Compound & Case & Functional & Remark & d$_{TS}$(H–N) of the bond formed in the reaction [Å] & d$_{TS}$(Hf–O) of the bond formed in the reaction [Å] & d$_{TS}$(O–H) of the bond cleaved in the reaction [Å] & d$_{TS}$(Hf–N) of the bond cleaved in the reaction [Å] & Lower bound on ν$_{imag}$ of the transition state [1/cm] & ΔZPE‡ relative to the separated reactants [eV] \\
\hline
aminated monoclinic HfO$_{2}$(001) surface with 3.8 NH$_{2}$ and 3.8 OH groups per nm² (all in bridging sites) & reaction O-H* + Hf(NMe2)4 → O-Hf(NMe2)3* + HNMe2 (Hf(NMe2)4 = tetrakis(dimethylamido)hafnium), A = 1.06 nm² per cell & r2SCAN+rVV10 & crowded by its periodic images; the slab has a lower form & 1.36 & 2.13 & 1.17 & 2.19 & 630 & 0.04 \\